Relaxed structures from a DFT study of an adatom of Ge on free-standing monolayer h-BN

They can include metastable forms and reference structures, such as a clean host or a free molecule. Learned potentials proposed many of the starting structures, and made any amorphous part.

A slab (B81GeN81, charge -1, net moment 3 μB), relaxed in rev-vdW-DF2:
163
Lattice="22.5838 0 0 -11.2919 19.5581 0 0 0 16" pbc="T T F"
N 2.51 1.449 6.411
N 20.075 1.449 6.413
N 0 1.454 6.375
B -1.249 2.169 6.412
B 1.249 2.169 6.411
N -1.254 3.624 6.436
N 1.255 3.624 6.435
N -8.781 16.659 6.428
N 8.781 16.659 6.43
N 11.292 16.66 6.408
B -10.038 17.392 6.407
B 10.039 17.392 6.408
N -10.032 18.831 6.372
N -7.526 18.833 6.429
N 7.526 18.833 6.432
N 10.033 18.831 6.373
B -8.789 19.555 6.408
B 8.789 19.555 6.41
B 0 0 6.474
B 5.013 -0.002 6.468
B 7.525 -0.002 6.521
B 15.059 -0.002 6.524
B 17.571 -0.002 6.471
N 5.018 1.448 6.47
N 7.528 1.448 6.52
N 10.037 1.448 6.548
N 12.547 1.448 6.549
N 15.057 1.448 6.523
N 17.566 1.448 6.474
B 3.756 2.168 6.455
B 6.268 2.17 6.503
B 8.78 2.171 6.538
B 13.804 2.171 6.54
B 16.316 2.17 6.506
B 18.828 2.168 6.457
N 3.763 3.622 6.473
N 6.273 3.621 6.513
N 8.782 3.621 6.541
N 13.802 3.621 6.543
N 16.312 3.621 6.516
N 18.821 3.622 6.476
B -2.505 4.342 6.475
B 0 4.342 6.46
B 2.505 4.342 6.474
B 5.014 4.343 6.506
B 7.525 4.344 6.534
B 15.06 4.344 6.536
B 17.57 4.343 6.508
N -2.509 5.796 6.506
N 0 5.796 6.496
N 2.509 5.796 6.505
N 5.018 5.795 6.524
N 7.527 5.795 6.543
N 15.057 5.795 6.545
N 17.566 5.795 6.526
B -3.761 6.517 6.529
B -1.253 6.517 6.518
B 1.254 6.517 6.517
B 3.761 6.517 6.528
B 6.271 6.518 6.542
B 16.314 6.518 6.543
N -3.763 7.968 6.55
N -1.254 7.969 6.546
N 1.255 7.969 6.546
N 3.764 7.968 6.549
N 10.037 10.142 6.542
N 12.547 10.142 6.542
B 8.783 10.869 6.54
B 11.292 10.869 6.533
B 13.802 10.869 6.539
N -6.272 12.314 6.544
N 6.273 12.314 6.545
N 8.782 12.315 6.521
N 11.292 12.315 6.511
N 13.802 12.315 6.52
B -7.528 13.042 6.522
B 7.529 13.042 6.524
B 10.038 13.045 6.502
B 12.546 13.045 6.502
N -7.527 14.487 6.497
N -5.017 14.487 6.538
N 5.018 14.487 6.54
N 7.527 14.487 6.499
N 10.037 14.488 6.47
N 12.547 14.488 6.469
B -8.784 15.217 6.467
B -6.275 15.214 6.509
B 6.275 15.214 6.511
B 8.784 15.217 6.469
B 11.292 15.221 6.452
N -6.272 16.66 6.487
N -3.763 16.66 6.537
N 3.763 16.66 6.54
N 6.272 16.66 6.49
B -7.531 17.387 6.452
B -5.021 17.385 6.508
B 5.022 17.385 6.511
B 7.532 17.387 6.455
N -5.018 18.833 6.497
N -2.509 18.833 6.542
N 2.509 18.833 6.544
N 5.018 18.833 6.5
B 10.036 -0.001 6.551
B 12.548 -0.001 6.552
B 11.292 2.172 6.552
N 11.292 3.621 6.552
B 10.036 4.345 6.551
B 12.548 4.345 6.552
N 10.037 5.795 6.554
N 12.547 5.795 6.555
B 8.781 6.519 6.552
B 11.292 6.519 6.556
B 13.803 6.519 6.553
N 6.273 7.968 6.552
N 8.782 7.968 6.553
N 11.292 7.968 6.554
N 13.802 7.968 6.554
N 16.311 7.968 6.553
B -5.017 8.692 6.557
B -2.508 8.691 6.558
B 0 8.691 6.558
B 2.508 8.691 6.558
B 5.017 8.692 6.556
B 7.527 8.693 6.554
B 10.037 8.694 6.552
B 12.547 8.694 6.552
B 15.057 8.693 6.554
N -5.018 10.141 6.563
N -2.509 10.142 6.573
N 0 10.142 6.577
N 2.509 10.142 6.573
N 5.018 10.141 6.563
N 7.528 10.142 6.55
N 15.057 10.142 6.55
B -6.273 10.867 6.554
B -3.763 10.866 6.57
B -1.254 10.865 6.58
B 1.255 10.865 6.581
B 3.764 10.866 6.571
B 6.273 10.867 6.555
N -3.763 12.314 6.57
N -1.254 12.314 6.586
N 1.255 12.314 6.586
N 3.764 12.314 6.571
B -5.019 13.04 6.552
B -2.509 13.039 6.577
B 0 13.039 6.588
B 2.51 13.039 6.579
B 5.019 13.04 6.554
N -2.509 14.487 6.571
N 0 14.487 6.584
N 2.509 14.487 6.572
B -3.765 15.212 6.55
B -1.255 15.212 6.576
B 1.255 15.212 6.577
B 3.765 15.212 6.553
N -1.254 16.66 6.567
N 1.255 16.66 6.568
B -2.511 17.384 6.55
B 0 17.384 6.566
B 2.511 17.384 6.552
N 0 18.833 6.558
Ge -11.289 19.554 9.628
